DFT results

crystal; system; functional; remark; base-10 logarithm of the equilibrium fractional coverage of the intact adsorbate at 250 °C, without reactions
amorphous SiO2 with 4.1 OH per nm²; "bis(ethylcyclopentadienyl)ruthenium adsorbed on a full inhibitor layer of trimethoxy(phenyl)silane (bound by SiPh(OMe)3 + H* → SiC8H11O2* + CH4O; 2.1 per nm²), less one molecule per cell,, 1.45 nm² cell, gas at 10 Pa"; transition-state theory on ωB97M-V//r²SCAN+rVV10; "not checked against measurements; one patch of a glass that a learned potential made; the reference layer relaxed to a lower form; the slab has a lower form; with estimated vibrations"; -4.6